Computed values

* PdK₄ (Cmcm, No. 63): r2SCAN+rVV10 plasma frequency along a 2.96 eV, plasma frequency along b 2.29 eV, plasma frequency along c 3.63 eV, highest plasma frequency of any direction 3.63 eV
* Y4SbTe3 (Pm-3m): r2SCAN+rVV10 plasma frequency along a 4.97 eV, plasma frequency along b 4.97 eV, plasma frequency along c 4.97 eV, highest plasma frequency of any direction 4.97 eV
* Y₄N₃Br (P3m1, No. 156): r2SCAN+rVV10 plasma frequency along a 3.03 eV, plasma frequency along b 3.03 eV, plasma frequency along c 1.77 eV, highest plasma frequency of any direction 3.03 eV
* TaS₃ (tantalum trisulfide) (P2₁/m, No. 11): r2SCAN+rVV10 plasma frequency along a 8.16 eV, plasma frequency along b 3.36 eV, plasma frequency along c 1.71 eV, highest plasma frequency of any direction 8.16 eV
* YGe3 (Cmcm): r2SCAN+rVV10 plasma frequency along a 5.82 eV, plasma frequency along b 2.80 eV, plasma frequency along c 6.21 eV, highest plasma frequency of any direction 6.21 eV
* RuTa₂CsTe₃ (P2₁/m, No. 11): r2SCAN plasma frequency along a 0.23 eV, plasma frequency along b 2.46 eV, plasma frequency along c 0.26 eV, ratio of the highest to the middle plasma frequency in r2SCAN 7.9
* epsilon-SnAg₃ (Pmmn, No. 59): r2SCAN+rVV10 plasma frequency along a 7.12 eV, plasma frequency along b 6.43 eV, plasma frequency along c 6.09 eV, highest plasma frequency of any direction 7.12 eV
* BiRbO₃ (Pm3̄m, No. 221): r2SCAN+rVV10 plasma frequency along a 2.49 eV, plasma frequency along b 2.49 eV, plasma frequency along c 2.49 eV, highest plasma frequency of any direction 2.49 eV
* SnSb2 (Cmmm): r2SCAN+rVV10 plasma frequency along a 9.90 eV, plasma frequency along b 10.02 eV, plasma frequency along c 9.85 eV, highest plasma frequency of any direction 10.02 eV
* MgIn4N5 (I-4): r2SCAN+rVV10 plasma frequency along a 2.65 eV, plasma frequency along b 2.65 eV, plasma frequency along c 2.63 eV, highest plasma frequency of any direction 2.65 eV
* Bi₂In (P3̄m1, No. 164): r2SCAN+rVV10 plasma frequency along a 7.84 eV, plasma frequency along b 7.84 eV, plasma frequency along c 9.09 eV, highest plasma frequency of any direction 9.09 eV
* Hg₃Ba₂S₂ (P4/nmm, No. 129): r2SCAN plasma frequency along a 2.47 eV, plasma frequency along b 2.47 eV, plasma frequency along c 0.26 eV
* Li3Sn3S8 (R-3m): r2SCAN+rVV10 plasma frequency along a 0.77 eV, plasma frequency along b 0.77 eV, plasma frequency along c 1.40 eV, highest plasma frequency of any direction 1.40 eV
* SbBr₄ (P4̄3m, No. 215): r2SCAN+rVV10 plasma frequency along a 2.32 eV, plasma frequency along b 2.32 eV, plasma frequency along c 2.32 eV, highest plasma frequency of any direction 2.32 eV
* InBi₄S₇ (Cm, No. 8): r2SCAN+rVV10 plasma frequency along a 2.09 eV, plasma frequency along b 2.47 eV, plasma frequency along c 1.92 eV, highest plasma frequency of any direction 2.47 eV
* Mg₃Y₄Li (Pmmm, No. 47): r2SCAN+rVV10 plasma frequency along a 3.30 eV, plasma frequency along b 2.87 eV, plasma frequency along c 3.14 eV, highest plasma frequency of any direction 3.30 eV
* MoNCl (Pmmn, No. 59): r2SCAN plasma frequency along a 6.30 eV, plasma frequency along b 1.49 eV, plasma frequency along c 0.10 eV
* Nd₂LiTe₈Se₂ (P4̄m2, No. 115): r2SCAN plasma frequency along a 8.62 eV, plasma frequency along b 8.62 eV, plasma frequency along c 0.39 eV, mean plasma frequency within the layers in r2SCAN 8.62 eV
* MoKO₂F (P3₁21, No. 152): r2SCAN+rVV10 plasma frequency along a 1.40 eV, plasma frequency along b 1.40 eV, plasma frequency along c 1.20 eV, highest plasma frequency of any direction 1.40 eV
* LiNdTe5Se (Pmmn): r2SCAN plasma frequency along a 9.04 eV, plasma frequency along b 8.85 eV, plasma frequency along c 0.18 eV, mean plasma frequency within the layers in r2SCAN 8.95 eV
* AlGe₃O₈ (Cmmm, No. 65): r2SCAN+rVV10 plasma frequency along a 2.01 eV, plasma frequency along b 1.98 eV, plasma frequency along c 1.37 eV, highest plasma frequency of any direction 2.01 eV
* AgTe₃ (Im3̄m, No. 229): r2SCAN+rVV10 plasma frequency along a 6.75 eV, plasma frequency along b 6.75 eV, plasma frequency along c 6.75 eV, highest plasma frequency of any direction 6.75 eV
* ScTe (R-3m): r2SCAN+rVV10 plasma frequency along a 3.12 eV, plasma frequency along b 3.12 eV, plasma frequency along c 3.11 eV, highest plasma frequency of any direction 3.12 eV
* HfKSb (P4/nmm, No. 129): r2SCAN plasma frequency along a 1.95 eV, plasma frequency along b 1.95 eV, plasma frequency along c 0.23 eV
* HgBiSb (C2/m): r2SCAN+rVV10 plasma frequency along a 3.07 eV, plasma frequency along b 3.39 eV, plasma frequency along c 6.77 eV, highest plasma frequency of any direction 6.77 eV
* Bi₄BaCs₃O₁₂ (Im3̄m, No. 229): r2SCAN+rVV10 plasma frequency along a 2.74 eV, plasma frequency along b 2.74 eV, plasma frequency along c 2.74 eV, highest plasma frequency of any direction 2.74 eV
* BiCdAg₂ (Pmm2, No. 25): r2SCAN+rVV10 plasma frequency along a 6.57 eV, plasma frequency along b 6.00 eV, plasma frequency along c 5.52 eV, highest plasma frequency of any direction 6.57 eV
* Pb₃SbTe₂ (P3̄m1, No. 164): r2SCAN+rVV10 plasma frequency along a 4.30 eV, plasma frequency along b 4.30 eV, plasma frequency along c 3.78 eV, highest plasma frequency of any direction 4.30 eV
* In₃SbTe₂ (IST) (Immm, No. 71): r2SCAN+rVV10 plasma frequency along a 5.69 eV, plasma frequency along b 6.29 eV, plasma frequency along c 5.45 eV, highest plasma frequency of any direction 6.29 eV
* KPbO3 (Pm-3m): r2SCAN+rVV10 plasma frequency along a 2.74 eV, plasma frequency along b 2.74 eV, plasma frequency along c 2.74 eV, highest plasma frequency of any direction 2.74 eV
* Zn₂HgAg₂ (I4/mmm, No. 139): r2SCAN+rVV10 plasma frequency along a 8.16 eV, plasma frequency along b 8.16 eV, plasma frequency along c 7.35 eV, highest plasma frequency of any direction 8.16 eV
* CaHf3S6 (C2/m): r2SCAN+rVV10 plasma frequency along a 4.42 eV, plasma frequency along b 4.53 eV, plasma frequency along c 1.94 eV, highest plasma frequency of any direction 4.53 eV